Computed values

Formula, Symmetry, Case, Method, Remark, Result, experimental value
orthorhombic BiLaY, #69, -, DFT-PBEsol, -, density of states within about 0.4 eV of the Fermi level 0.971 states/eV per atom, -
cubic IrSc2Zn, #225, -, DFT-r2SCAN, -, "density of states within about 0.2 eV of the Fermi level 0.507 states/eV per atom; mean Fermi velocity 5.456 10⁵ m/s; Drude plasma energy (mean over directions) 4.874 eV; resistivity times mean free path, ρλ (mean over directions) 11.64 10⁻¹⁶ Ω m²", -
monoclinic Cd3LiNaO4, #8, -, DFT-r2SCAN, without LO-TO splitting, highest zone-center phonon frequency 538 cm⁻¹, -
trigonal AsO6SbSr, #149, -, optPBE-vdW, doubtful, hole mass (harmonic mean over directions) 4.205 m_e, -
rhombohedral AgBr3, #166, -, vdW-DF-cx, doubtful: it relaxed to a cell whose proportions differ from the given one's by over 8%; without LO-TO splitting, highest zone-center phonon frequency 173 cm⁻¹, -
tetragonal Fe6GeZn, #123, +1.6% biaxial strain in the (001) plane, OFR2, -, density of states within about 0.2 eV of the Fermi level 0.443 states/eV per atom; spin polarisation near the Fermi level -43.19 %; largest spin moment on one atom 2.528 μB, -
monoclinic S5Se3Zr4, #8, -, rVV10, -, formation energy -1.55 eV per atom, -
zinc-blende CdSe, F-43m, -, DFT-PBEsol, -, lattice constant a 6.090 Å; density 5.628 g/cm³; mean distance to the nearest neighbour 2.637 Å; shortest distance from Cd to another atom 2.637 Å, "a = 6.05 Å (cubic, 300 K), density = 5.74 g/cm³ (zincblende, 300 K)"
orthorhombic Mg2O3Sr, #71, -, GAM, -, formation energy -2.23 eV per atom, -
orthorhombic FeHfNb, #74, -, DFT-r2SCAN, -, lowest optical phonon at the zone centre (negative if imaginary) 54.67 cm⁻¹, -
tetragonal CuRhTa6W4, #139, -, DFT-HSE06, -, computed band gap 0.00 eV, -
tetragonal Ca2Ga3Sr, #123, -, DFT-r2SCAN, -, volume 25.9 Å³ per atom, -
orthorhombic cadmium difluoride (CdF2), #62, -, DFT-r2SCAN, doubtful: two programs disagree under PBEsol, lattice constant a 5.831 Å, -
tetragonal TiZn, #129, -, DFT (LDA), -, computed band gap 0.00 eV, -
orthorhombic Cd3S2Te3Zn2, #44, -, DFT-PBEsol, -, volume 27.6 Å³ per atom, -
rhombohedral Se3Sr4Te, #166, -, SevenNet-l3i5 (machine-learned potential), without LO-TO splitting, highest zone-center phonon frequency 162 cm⁻¹, -
monoclinic scandium dioxide (ScO2), #12, -, DFT-PBEsol, -, computed band gap 3.40 eV, -
SnSiGe2, R3m, -3% biaxial strain in the (0001) plane, DFT-PBEsol, -, "density of states within about 0.2 eV of the Fermi level 0.106 states/eV per atom; energy relative to the unstrained cell 20.75 meV/atom; mean in-plane stress, positive in tension -4.507 GPa", -
trigonal InO8RbW2, #164, -, optB88-vdW, doubtful: it includes the strain energy of another functional's geometry, formation energy -2.26 eV per atom, -
orthorhombic C2Ca3SeSi, #65, -, DFT-r2SCAN, doubtful, hole mass (harmonic mean over directions) 0.741 m_e, -
monoclinic Ge2SiSn5, #8, -, PET-MAD-S 1.6 (machine-learned potential), -, volume 30.2 Å³ per atom, -
rhombohedral As4Ga3In2Sb, #160, -, DFT-r2SCAN, -, lattice constant a 4.193 Å; lattice constant c 51.81 Å; density 5.433 g/cm³; mean distance to the nearest neighbour 2.540 Å; shortest distance from Sb to its first shell of neighbours 2.652 Å; longest distance from Sb to its first shell of neighbours 2.724 Å, -
Y2Ru2Zn, Immm, -, MACE-MPA-0 (machine-learned potential), -, formation energy -0.36 eV per atom, -
TiSiO4, P63mc, -, DFT-PBEsol, without LO-TO splitting, highest zone-center phonon frequency 1125 cm⁻¹, -
Mg3BN3, P4/mmm, -, DD-r2SCANH, -, computed band gap 1.92 eV, -
cubic BaNaO6ScW, #216, -, WC, doubtful: it includes the strain energy of another functional's geometry, formation energy -2.87 eV per atom, -
rhombohedral Al6As4GaP3, #160, -, DFT-PBEsol, -, formation energy -0.47 eV per atom, -
LaCoH6, R-3m, -, DFT-r2SCAN, -, static dielectric constant 25.3, -
rhombohedral Ag2InSb2Sn, #160, -2.25% uniaxial strain along [0001], PET-OMat-S (machine-learned potential), -, lowest optical phonon at the zone centre (negative if imaginary) 25.88 cm⁻¹, -
IrRuPt2O8, Immm, -, DFT-PBEsol, doubtful: the cell and its end members may not have kept one structure, energy of mixing from RuPtO4 and IrPtO4 in the Cmmm structure -3.166 meV/atom, -
rhombohedral MoNbP3Ti, #146, -, PET-MAD-S 1.6 (machine-learned potential), -, shear modulus (Hill average) 118.3 GPa; Young's modulus (Hill average) 286.1 GPa; elastic constant C11 259.4 GPa; elastic constant C12 85.98 GPa; elastic constant C13 109.0 GPa; elastic constant C33 380.6 GPa, -
tetragonal C4GePb2Si3, #119, -, revTPSS, -, density of states within about 0.2 eV of the Fermi level 0.117 states/eV per atom, -